Computed values

TlInAs2P4Se12 in P1, triclinic by hybrid DFT (HSE06) -> TlAsP2Se6–InAsP2Se6 mixing energy (P21 endmembers as reference) 0.093 meV/atom